Calculated properties

r2SCAN+rVV10 run on Q³ α-cristobalite SiO₂(101) surface (4.9 SiOH nm⁻²), band of the Si-O stretch of OH bonded to Si (mixed with the bend of OH bonded to Ge; motion of the slab's own bonds; 4 modes per cell) at the reacting site before the step Ge-O-H* + Hf(NMe2)4 → Ge-O-Hf(NMe2)3* + HNMe2 (earlier: GeCl4 binds at O-H and loses Cl as HCl, then H2O replaces the grafted group's Cl with OH, releasing HCl (three times)), 1.6 nm² per periodic cell (remark: such values missed their lab check in r2SCAN+rVV10) finished: harmonic wavenumber of the band's lowest mode = 904 cm-1, harmonic wavenumber of the band's highest mode = 953 cm-1, harmonic wavenumber (as seen by a field normal to the surface) = 932 cm-1, harmonic wavenumber (as seen by a field parallel to the surface) = 921 cm-1